Q: What does r2SCAN give for Pt7Zn12 (Pbam)?
A: The Pt 5d orbital occupancy per atom is 9.3, the mean energy of the filled platinum 5d states measured from the Fermi level is -3.71 eV, the Zn 3d orbital occupancy per atom is 10 and the mean energy of the filled zinc 3d states measured from the Fermi level is -7.64 eV.

Q: What does r2SCAN give for ReHoSr2O6 (Fm-3m)?
A: The DOS at E_F is 0.34 per eV per atom.

Q: What does r2SCAN give for Sr2PtN2 (I4/mmm)?
A: The Pt 5d orbital occupancy per atom is 8.4, the normalized first moment of the occupied Pt 5d projected density of states about the VBM is -3.66 eV, the N 2p orbital occupancy per atom is 4.4 and the normalized first moment of the occupied N 2p projected density of states about the VBM is -2.79 eV.

Q: What does r2SCAN+rVV10 shifted to the HSE06 gap give for YbNa3Br6 (C2)?
A: The computed absorption onset relative to the band gap is 0.02 eV, the photon energy at which the direct absorption coefficient reaches 10 μm⁻¹ is 2.75 eV, the absorption coefficient at 589 nm from direct transitions is 0.00 per μm and the theoretical maximum power conversion efficiency of a 0.5 μm thick solar cell from direct absorption is 9.3 %.

Task: estimate the r2SCAN+U result for FeCr2V3P6O24 (P1).
Answer: shortest P–O bond length 1.50 Å, shortest Fe–O bond length 1.90 Å, shortest V–O bond length 1.91 Å and shortest Cr–O bond length 2.03 Å

Q: What does r2SCAN give for In4ZnPd5 (P4/mmm)?
A: The unscreened Drude plasma energy is 7.22 eV, the lowest principal unscreened plasma frequency is 6.64 eV, the ħω of the lowest plasmon is 11.80 eV, the negative of the ratio of the real to the imaginary part of the permittivity at 633 nm is 1.3, the α_s (opaque sample) is 28 % and the light transmittance τ_v of a 10 nm layer is 54 %.

Task: estimate the r2SCAN result for Al2Cu3Sc (P63/mmc).
Answer: DOS at E_F 0.26 per eV per atom

Task: estimate the r2SCAN result for SnRh4Ti3 (Pmma).
Answer: DOS at E_F 0.67 per eV per atom

Q: What does r2SCAN+rVV10 give for BaUCuAs3 (Cmcm)?
A: The Bader partial charge averaged over Ba sites is 1.36 e, the Bader partial charge averaged over U sites is 1.68 e, the Bader partial charge averaged over Cu sites is 0.10 e and the Bader partial charge averaged over As sites is -1.05 e.

Q: What does r2SCAN+U give for W2MgO6 (Pmn21)?
A: The cell volume per atom is 11.6 Å³ per atom.

Q: What does r2SCAN+rVV10 give for Ga7InSb8 (F-43m)?
A: The rigidity modulus is 32.5 GPa, the Young's modulus E is 81.2 GPa, the Poisson coefficient is 0.25, the density is 5.61 g/cm³, the bulk modulus −V(∂P/∂V) is 54.1 GPa and the universal anisotropy index A^U is 0.44.

Q: What does r2SCAN give for HfSc4Y (Amm2)?
A: The C11 is 104 GPa, the C12 is 27.6 GPa, the C13 is 37.0 GPa, the C22 is 112 GPa, the C23 is 41.2 GPa and the C33 is 97.4 GPa.

Task: estimate the r2SCAN+U+rVV10 result for dichromium pentoxide (P-1).
Answer: Bader partial charge averaged over Cr sites 2.14 e and Bader partial charge averaged over O sites -0.85 e

Task: estimate the r2SCAN result for Co4MgTb (F-43m).
Answer: L* 83, CIELAB red-green coordinate a* 1, colour coordinate b* 6 and CIE 1976 a,b chroma 7

Q: What does r2SCAN give for HfTiCSb (P-6m2)?
A: The density of states at the Fermi level with spin-orbit coupling is 0.55 per eV per atom.

Task: estimate the r2SCAN result for IrAuF6 (P-1).
Answer: electron effective mass at 8° from [101] 2.2 m₀, electron effective mass at 15° from [10−1] 5.1 m₀ and electron effective mass at 11° from the normal to the ac plane 17 m₀